Calculated properties

CrNiRb2Se4 (Fddd, orthorhombic)
functional: r2SCAN+rVV10
selenium 4p occupation number per atom: 4.7
normalized first moment of the occupied Se 4p projected density of states about the VBM: -2.60 eV